## Ti3Pt4 (I4/mmm), +0.8% uniaxial strain along [100]
hybrid DFT (HSE06) results
calculated band gap: 0.00 eV

## Al$_{3}$AsSb$_{2}$ (P3m1), -1.6% biaxial strain in the (0001) plane
DFT (r2SCAN) results
energy relative to the unstrained cell: 6.010 meV/atom
mean in-plane stress, positive in tension: -2.254 GPa

## Mg2Cd2SeTe3 (Amm2)
PET-MAD-S 1.6 (machine-learned potential) results
bulk modulus: 39 GPa

## LaSc$_{3}$O$_{6}$ (R3)
SG4 results
remark: doubtful
electron effective mass: 3.45 electron masses